Simulation summary

We ran HSE06 on O5SiSnZn (P2_1/m) and found that its theoretical direct band gap is 4.34 eV, its theoretical fundamental gap including spin–orbit effects is 4.20 eV, its density is 4.52 g/cm^3 and its formation energy ΔE_cp relative to the most competing phases is 70 meV per atom.
When ordered Ag2Te0.5Se2.5 (I4/m) is calculated with r2SCAN, the minimum site-exchange energy of two unlike atoms is 0.35 eV.
We ran r2SCAN on chalcopyrite GaLiTe2 and found that its ΔH_f is -0.74 eV per atom.
We ran r2SCAN+rVV10 on Si20S39 (P1) and found that its density is 2.34 g/cm^3 and its crystal binding energy relative to isolated atoms is 4.37 eV per atom.
When In3Te2 (P-3m1) is calculated with r2SCAN+rVV10, the ΔH_f is -0.30 eV per atom.
We ran r2SCAN+rVV10 on MoNb2O6 (P4_2/mnm) and found that its density is 6.00 g/cm^3, its formation energy ΔE_cp relative to the most competing phases is 44 meV per atom and its crystal binding energy relative to isolated atoms is 6.67 eV per atom.
We ran r2SCAN on Hf7N6Pt2 (P6_3/mmc) and found that its V/N is 14.1 Å^3/atom.
We ran r2SCAN on B2N2SnZr4 (R3m) and found that its density is 7.17 g/cm^3, its crystal binding energy relative to isolated atoms is 6.65 eV per atom and its electronic DOS g(E_F) is 0.22 per eV per atom.